an N vacancy near the interface of Si3N4 on the polar faces of Al0.25Ga0.75N (2.3 Å into the amorphous Si3N4 from interface 2, the N face, (000-1), of Al0.25Ga0.75N against Si3N4, at a site bonded to 3 Si) was studied in TASK (remark: one site in one model; a metastable level in HSE06; the defect moves or rebonds away from this site; a nearby site is lower; a lower state of another sort isn't counted; not converged with the cell's size; the same calculation in HSE06 missed its lab check), where its transition level above valence band of Al0.25Ga0.75N (+2/+1) equals 1.55 eV.